We ran r2SCAN meta-GGA on Ga2 Mg1 Se3 Te1 in P1, #1 (remark: signs depend on the cell's orientation) and found that its second-harmonic generation coefficient d14 is 33.8 pm/V, its second-harmonic generation coefficient d32 is 10.5 pm/V, its second-harmonic generation coefficient d11 is 8.60 pm/V, its second-harmonic generation coefficient d13 is 7.15 pm/V, its second-harmonic generation coefficient d23 is -7.00 pm/V and its second-harmonic generation coefficient d31 is -6.62 pm/V.
We ran r2SCAN meta-GGA on La2 Mo2 O9 in P1, #1 (remark: signs depend on the cell's orientation) and found that its second-harmonic generation coefficient d11 is 3.39 pm/V, its second-harmonic generation coefficient d23 is 1.28 pm/V, its second-harmonic generation coefficient d31 is -1.14 pm/V, its second-harmonic generation coefficient d13 is 1.04 pm/V, its second-harmonic generation coefficient d12 is -0.97 pm/V and its second-harmonic generation coefficient d33 is -0.94 pm/V.
We ran r2SCAN meta-GGA on O6 Pb4 Ti1 in Cc, #9 (remark: signs depend on the cell's orientation) and found that its second-harmonic generation coefficient d33 is -8.91 pm/V, its second-harmonic generation coefficient d11 is 6.95 pm/V, its second-harmonic generation coefficient d13 is -6.87 pm/V, its second-harmonic generation coefficient d12 is -2.55 pm/V, its second-harmonic generation coefficient d31 is -2.21 pm/V and its second-harmonic generation coefficient d32 is 1.96 pm/V.
We ran r2SCAN meta-GGA on Zn2Ge2AsP3 in C2 (remark: signs depend on the cell's orientation) and found that its second-harmonic generation coefficient d16 is 83.3 pm/V, its second-harmonic generation coefficient d23 is -75.0 pm/V, its second-harmonic generation coefficient d14 is -64.5 pm/V and its second-harmonic generation coefficient d22 is 2.61 pm/V.